DFT results

rupture of the Si–O linkage of Si(OSiH₃)₂(OH)-OSiH₃ (a molecular model of SiO₂) on attack by HF together with H₃PO₄ in water, explicit solvation by 3 extra waters, 1 molar etchant in preassociated form, associative channel | r²SCAN-D4/SMD//B3LYP-D4 (remark: this method missed its lab check) | Gibbs energy of the first intermediate relative to the separated reactants (adduct, 25 °C) 30.0 kJ/mol